Simulation summary

Mn-Ni compound MnNi₃ (space group P4/mmm, No. 123); SevenNet-l3i5 (machine-learned potential) (remark: doubtful: it relaxed to a cell whose proportions differ from the given one's by over 8%); formation energy: -0.01 eV per atom
wurtzite aluminum phosphide (space group P6₃mc, No. 186), uniaxial ε_[11̄00] = +2%, ε_⊥ = 0; PET-OMAD-S (machine-learned potential); lowest optical phonon at the zone centre (negative if imaginary): 98.82 cm⁻¹
SrLaFe₂O₆ (strontium lanthanum iron oxide) (space group P4/mmm, No. 123), ferromagnetic configuration; DFT (PBE); formation energy: -2.35 eV per atom
SnGe3Se2Te2 (space group Pm); rVV10; calculated band gap: 0.49 eV